Computed values

| compound | symmetry | theory | remark | Mg3SSeTe–Zn3SSeTe mixing energy (Imm2 endmembers as reference) [meV/atom] |
|---|---|---|---|---|
| Mg3Zn3S2Se2Te2 | C2, No. 5 | TPSSh | doubtful: it includes the strain energy of another functional's geometry | -15.27 |